DFT results

## Ag2LaSi2 in P4/mmm, tetragonal
DFT (r2SCAN) results
resistivity from phonons at 300 K (in the basal plane): 18.71 μΩ cm
resistivity from phonons at 300 K (along c): 10.68 μΩ cm
electron-phonon coupling constant λ: 0.389
electrons' mean free path at 300 K: 8.928 nm

## CuSnZr in P-6m2, hexagonal
DFT-PBEsol results
remark: doubtful
resistivity from phonons at 300 K (in the basal plane): 123.3 μΩ cm
resistivity from phonons at 300 K (along c): 80.40 μΩ cm
electron-phonon coupling constant λ: 0.388
electrons' mean free path at 300 K: 5.974 nm

## Ge2LaMgPd2 in P-3m1, trigonal
DFT (r2SCAN) results
resistivity from phonons at 300 K (in the basal plane): 43.38 μΩ cm
resistivity from phonons at 300 K (along c): 79.73 μΩ cm
electron-phonon coupling constant λ: 1.337
electrons' mean free path at 300 K: 3.062 nm

## TaTiC2 in P4/mmm
DFT (r2SCAN) results
resistivity from phonons at 300 K (in the basal plane): 15.32 μΩ cm
resistivity from phonons at 300 K (along c): 14.42 μΩ cm
electron-phonon coupling constant λ: 0.520
electrons' mean free path at 300 K: 6.543 nm

## Nb2Pt3Ta in P4/mmm, tetragonal
DFT (r2SCAN) results
resistivity from phonons at 300 K (in the basal plane): 10.62 μΩ cm
resistivity from phonons at 300 K (along c): 11.66 μΩ cm
electron-phonon coupling constant λ: 0.349
electrons' mean free path at 300 K: 9.123 nm

## AgLaMg in I4/mmm, tetragonal
DFT (r2SCAN) results
resistivity from phonons at 300 K (in the basal plane): 81.21 μΩ cm
resistivity from phonons at 300 K (along c): 67.74 μΩ cm
electron-phonon coupling constant λ: 0.736
electrons' mean free path at 300 K: 2.550 nm

## HfZr2 in I4/mmm
DFT-PBEsol results
resistivity from phonons at 300 K (in the basal plane): 32.72 μΩ cm
resistivity from phonons at 300 K (along c): 41.21 μΩ cm
electron-phonon coupling constant λ: 1.178
electrons' mean free path at 300 K: 1.997 nm

## P4Ta2VW in P-6m2, hexagonal
DFT (r2SCAN) results
resistivity from phonons at 300 K (in the basal plane): 27.93 μΩ cm
resistivity from phonons at 300 K (along c): 28.64 μΩ cm
electron-phonon coupling constant λ: 0.246
electrons' mean free path at 300 K: 9.197 nm

## Mg3Zr in P-6m2, hexagonal
DFT (r2SCAN) results
resistivity from phonons at 300 K (in the basal plane): 19.79 μΩ cm
resistivity from phonons at 300 K (along c): 34.91 μΩ cm
electron-phonon coupling constant λ: 0.516
electrons' mean free path at 300 K: 7.078 nm

## trigonal BaSi2 in P-3m1
DFT (r2SCAN) results
resistivity from phonons at 300 K (in the basal plane): 27.68 μΩ cm
resistivity from phonons at 300 K (along c): 48.34 μΩ cm
electron-phonon coupling constant λ: 0.348
electrons' mean free path at 300 K: 9.119 nm

## NSn2Y4 in I4/mmm, tetragonal, fixed Y4Ge2N cell
DFT (r2SCAN) results
resistivity from phonons at 300 K (in the basal plane): 87.22 μΩ cm
resistivity from phonons at 300 K (along c): 73.92 μΩ cm
electron-phonon coupling constant λ: 0.485
electrons' mean free path at 300 K: 3.183 nm

## AuPt in P63/mmc, hexagonal
DFT-PBEsol results
resistivity from phonons at 300 K (in the basal plane): 5.564 μΩ cm
resistivity from phonons at 300 K (along c): 5.845 μΩ cm
electron-phonon coupling constant λ: 0.227
electrons' mean free path at 300 K: 16.78 nm
experiment: Au0.5Pt0.5 (alloy): resistivity 43.5 μΩ cm (quenched single-phase solid solution, approximate maximum near 50% Au)

## AlCSc3 in P63/mmc, hexagonal, fixed Sc3AlO cell
DFT-PBEsol results
remark: doubtful
resistivity from phonons at 300 K (in the basal plane): 51.63 μΩ cm
resistivity from phonons at 300 K (along c): 44.84 μΩ cm
electron-phonon coupling constant λ: 0.129
electrons' mean free path at 300 K: 9.441 nm

## Sc2SbSe in P4/mmm
DFT (r2SCAN) results
resistivity from phonons at 300 K (in the basal plane): 38.17 μΩ cm
resistivity from phonons at 300 K (along c): 30.32 μΩ cm
electron-phonon coupling constant λ: 0.420
electrons' mean free path at 300 K: 5.227 nm

## Al3Ru in P-3m1, trigonal
DFT (r2SCAN) results
resistivity from phonons at 300 K (in the basal plane): 14.40 μΩ cm
resistivity from phonons at 300 K (along c): 11.16 μΩ cm
electron-phonon coupling constant λ: 0.667
electrons' mean free path at 300 K: 7.711 nm

## Al4AuGa2La in P4/mmm, tetragonal
DFT (r2SCAN) results
resistivity from phonons at 300 K (in the basal plane): 27.34 μΩ cm
resistivity from phonons at 300 K (along c): 36.53 μΩ cm
electron-phonon coupling constant λ: 0.294
electrons' mean free path at 300 K: 10.83 nm